{"formula": "Zn7Al", "sg": "I4/mmm, tetragonal", "xc": "PET-MAD-S 1.6 (machine-learned potential)", "shear modulus (Hill average) [GPa]": 13.24, "Young's modulus (Hill average) [GPa]": 37.44, "elastic constant C11 [GPa]": 131.6, "elastic constant C12 [GPa]": 42.24, "elastic constant C13 [GPa]": 42.75, "elastic constant C33 [GPa]": 132.2}
{"formula": "Ni5Ga4Al", "sg": "P4/mmm", "xc": "MACE-MPA-0 (machine-learned potential)", "shear modulus (Hill average) [GPa]": 41.92, "Young's modulus (Hill average) [GPa]": 115.5, "elastic constant C11 [GPa]": 176.8, "elastic constant C12 [GPa]": 150.1, "elastic constant C13 [GPa]": 147.1, "elastic constant C33 [GPa]": 178.3}